NiBaPF [P4/nmm, No. 129], (001) in-plane biaxial strain of +1.6%, no out-of-plane cell relaxation | PBEsol | lowest optical phonon at the zone centre (negative if imaginary) -47.70 cm⁻¹
CuAu$_2$FrSe$_2$ [C2/m, No. 12], +2% [010] uniaxial strain | r2SCAN (remark: without LO-TO splitting) | highest zone-center phonon 301 cm⁻¹
AlMnF$_5$ [Immm, No. 71], (100)-plane biaxial strain: +1.6% | CHGNet 0.3.0 (machine-learned potential) | energy relative to the unstrained cell 3.297 meV/atom | mean in-plane stress, positive in tension 2.493 GPa
GaIn$_2$N$_2$As [P3m1, No. 156] | LDA+SOC | density of states within about 0.2 eV of the Fermi level 0.087 states/eV per atom
Cu$_2$TiMg [P4/mmm, No. 123] | PBEsol+SOC | density of states within about 0.2 eV of the Fermi level 0.675 states/eV per atom | largest spin moment on one atom 0.284 μB | largest orbital moment on one atom, in size 0.003 μB
K4CdBi2 [R-3m] | SCAN | volume 46.3 Å³ per atom
ordered In$_{0.5}$Ga$_{0.5}$At$_3$ [C2, No. 5] | vdW-DF-cx | hole mass (harmonic mean over directions) 0.916 m_e
MnTa$_2$Ti [P4/mmm, No. 123] | SevenNet-l3i5 (machine-learned potential) | formation energy -0.09 eV per atom
Co$_2$CaSi$_2$ [I4/mmm, No. 139] | LDA | density of states within about 0.2 eV of the Fermi level 0.448 states/eV per atom
Zr2N2Te [P63/mmc], at 5 GPa | HSE06 (remark: without LO-TO splitting) | highest zone-center phonon 644 cm⁻¹
ordered In$_{0.8}$Al$_{0.2}$P$_{0.8}$Sb$_{0.2}$ [R3m, No. 160], same cell size and shape as In$_4$AlAs$_4$Sb | LAK | theoretical band gap 0.55 eV
AlBAs2 [R3m], +2% biaxial strain in the (0001) plane | LDA | energy relative to the unstrained cell 8.357 meV/atom | mean in-plane stress, positive in tension 3.677 GPa
Mg6InSn [P-6m2] | r2SCAN+D3(BJ) | density of states within about 0.2 eV of the Fermi level 0.339 states/eV per atom
In$_4$GeSb$_2$Te [I-42m, No. 121] | PBEsol+D3(BJ) | formation energy -0.02 eV per atom
BeRbK$_3$As$_2$ [R3m, No. 160] | mTASK | electron effective mass 1.32 electron masses
GaCuLi$_2$F$_6$ [C2/m, No. 12] | PBEsol | mean electronic relative permittivity 2.404 | long-wavelength refractive index (mean over directions) 1.550
BaTiN2 [P4/nmm], at the lattice parameters of BaHfN2 | HSE06 | theoretical smallest direct gap 2.086 eV
fluorite-type SrCl2 [Fm-3m], -2.4% uniaxial strain along [110] | rVV10 | lowest optical phonon at the zone centre (negative if imaginary) 137.4 cm⁻¹
Ga6Se5S [P3m1] | PET-OMAD-S+D3(BJ) (machine-learned potential) | lowest optical phonon at the zone centre (negative if imaginary) 20.71 cm⁻¹
ZrPd2Au [I4/mmm] | MACE-MPA-0 (machine-learned potential) | formation energy -0.71 eV per atom
CdSnO3 [P21/m], -2.25% uniaxial strain along [010] | r2SCAN | longest distance from O to its first shell of neighbours 2.264 Å | mean transverse strain 0.548 %
B2CS [I-42d] | SevenNet-l3i5 (machine-learned potential) (remark: without LO-TO splitting) | highest zone-center phonon 909 cm⁻¹
In$_2$Ni [Fm-3m, No. 225], (001)-plane biaxial strain: +1% | PBEsol (remark: without LO-TO splitting) | highest zone-center phonon 177 cm⁻¹
HfNbSi2C4 [P3m1] | r2SCAN+rVV10 | density of states within about 0.2 eV of the Fermi level 0.361 states/eV per atom